DFT results

- Pt-Pd-Fe compound PtPd3Fe4 (space group I4/mmm), collinear AFM, moments changing sign from one (110) plane to the next: rMS-RPBEl (remark: doubtful: it includes the strain energy of another functional's geometry) relative energy vs. the run started from ferromagnetic order 59.54 meV per Fe atom
- La2Fe2O3S2 (space group I4/mmm), no spin: GGA-PBEsol (remark: doubtful) relative energy vs. the run started from ferromagnetic order 361.5 meV per Fe atom
- Fe-Pd compound Fe2Pd7 (space group Fmmm), nonmagnetic calculation: GGA-PBEsol (remark: doubtful) relative energy vs. the run started from ferromagnetic order 1078 meV per Fe atom
- Fe-Tl-Sn compound Fe6TlSn (space group P4/mmm), nonmagnetic calculation: BEEF-vdW (remark: doubtful: it includes the strain energy of another functional's geometry) relative energy vs. the run started from ferromagnetic order 509.7 meV per Fe atom
- Hf-Fe-Zn compound Hf4FeZn3 (space group P4/mmm), nonmagnetic calculation: HSE (remark: doubtful: it includes the strain energy of another functional's geometry) relative energy vs. the run started from ferromagnetic order 425.8 meV per Fe atom
- RaSrCaFeS6 (space group F-43m), nonmagnetic calculation: optB88-vdW (remark: doubtful: it includes the strain energy of another functional's geometry) relative energy vs. the run started from ferromagnetic order 579.9 meV per Fe atom
- Hf2NbFe4Ge4 (space group Immm), no spin: BEEF-vdW (remark: doubtful: it includes the strain energy of another functional's geometry) relative energy vs. the run started from ferromagnetic order 56.82 meV per Fe atom
- FeS6F2 (space group P-1), nonmagnetic calculation: rev-vdW-DF2 relative energy vs. the run started from ferromagnetic order 912.1 meV per Fe atom
- cesium iron iodide (CsFeI3) (space group P63/mmc), nonmagnetic calculation: r²SCAN (remark: doubtful: two programs disagree under PBEsol) relative energy vs. the run started from ferromagnetic order 1354 meV per Fe atom
- Fe-Au compound Fe8Au (space group Immm), collinear AFM, moments changing sign from one (001) plane to the next: DFT-LDA (remark: doubtful: it includes the strain energy of another functional's geometry) relative energy vs. the run started from ferromagnetic order -39.44 meV per Fe atom
- Y3Fe2B2N3 (space group I4/mmm), nonmagnetic calculation: optB86b-vdW (remark: doubtful: it includes the strain energy of another functional's geometry) relative energy vs. the run started from ferromagnetic order 118.6 meV per Fe atom
- Pd3Fe7 (space group C2/m), spins alternating (010) planes: r2SCAN+rVV10 (remark: doubtful: it includes the strain energy of another functional's geometry) relative energy vs. the run started from ferromagnetic order 267.4 meV per Fe atom
- Ta-W-Fe compound Ta2WFe (space group P4/mmm), collinear AFM, moments changing sign from one (001) plane to the next: HISS (remark: doubtful: it includes the strain energy of another functional's geometry) relative energy vs. the run started from ferromagnetic order 26.48 meV per Fe atom
- Sr2FeAsO6 (space group I4/m), collinear AFM, moments changing sign from one (001) plane to the next: HSE (remark: doubtful: it includes the strain energy of another functional's geometry) relative energy vs. the run started from ferromagnetic order -29.98 meV per Fe atom
- Cd-Y-Fe compound Cd3Y4Fe2 (space group P2/m), nonmagnetic calculation: GGA-PBEsol (remark: doubtful) relative energy vs. the run started from ferromagnetic order 61.33 meV per Fe atom
- Fe-Pd compound Fe3Pd5 (space group Cmmm), nonmagnetic calculation: LAK (remark: doubtful: it includes the strain energy of another functional's geometry) relative energy vs. the run started from ferromagnetic order 2530 meV per Fe atom
- Fe6CSi2 (space group P-62m), nonmagnetic calculation: DFT-LDA (remark: doubtful: it includes the strain energy of another functional's geometry) relative energy vs. the run started from ferromagnetic order 13.72 meV per Fe atom
- rubidium iron oxide (Rb2FeO4) (space group Cmcm), nonmagnetic calculation: PBEsol+U (remark: doubtful: it includes the strain energy of another functional's geometry) relative energy vs. the run started from ferromagnetic order 926.2 meV per Fe atom
- FePd3Pt5 (space group Imm2), no spin: optB86b-vdW (remark: doubtful: it includes the strain energy of another functional's geometry) relative energy vs. the run started from ferromagnetic order 1311 meV per Fe atom
- Sr2Fe2OSe2F2 (space group I4/mmm), collinear AFM, moments changing sign from one (101) plane to the next: DFT-LDA (remark: doubtful: it includes the strain energy of another functional's geometry) relative energy vs. the run started from ferromagnetic order 38.52 meV per Fe atom
- iron nitride (Fe4N3) (space group I4/mmm), nonmagnetic calculation: GGA-PBEsol (remark: doubtful) relative energy vs. the run started from ferromagnetic order 119.0 meV per Fe atom
- Fe-Pd-Au compound Fe2Pd3Au (space group P4/mmm), collinear AFM, moments changing sign from one (110) plane to the next: r²SCAN (remark: doubtful: it includes the strain energy of another functional's geometry) relative energy vs. the run started from ferromagnetic order 193.1 meV per Fe atom
- FeSnPb (space group Ima2), spins alternating (110) planes: BLYP (remark: doubtful: it includes the strain energy of another functional's geometry) relative energy vs. the run started from ferromagnetic order 130.0 meV per Fe atom
- Fe-Pd-Au compound Fe2Pd6Au (space group Fmmm), collinear AFM, moments changing sign from one (110) plane to the next: r²SCAN (remark: doubtful: it includes the strain energy of another functional's geometry) relative energy vs. the run started from ferromagnetic order 67.14 meV per Fe atom